{"compound": "Cu2 Na1 Sn1", "space_group": "P-3m1, #164", "method": "r²SCAN+rVV10", "magnetic moment per atom [μB/atom]": 0.00}
{"compound": "PbBe4TiO7", "space_group": "F-43m", "method": "DFT-r2SCAN", "magnetic moment per atom [μB/atom]": 0.00}
{"compound": "Bi2 Na6 O1", "space_group": "C2/c, #15", "method": "r²SCAN+rVV10", "magnetic moment per atom [μB/atom]": 0.00}
{"compound": "Cl1 F1 K1", "space_group": "I4/mmm, #139", "method": "DFT-r2SCAN", "magnetic moment per atom [μB/atom]": 0.00}
{"compound": "Bi8 Cs1 Nb16 Ta28", "space_group": "Amm2, #38", "method": "DFT-r2SCAN", "magnetic moment per atom [μB/atom]": 0.00}
{"compound": "Bi2 Pd1", "space_group": "Pnnm, #58", "method": "DFT-r2SCAN", "magnetic moment per atom [μB/atom]": 0.00}
{"compound": "Ca1 O7 Te2", "space_group": "P3_121, #152", "method": "DFT-r2SCAN", "magnetic moment per atom [μB/atom]": 0.00}
{"compound": "Au2 C2 Ta1 V2", "space_group": "P6_3/mmc, #194", "method": "DFT-r2SCAN", "magnetic moment per atom [μB/atom]": 0.00}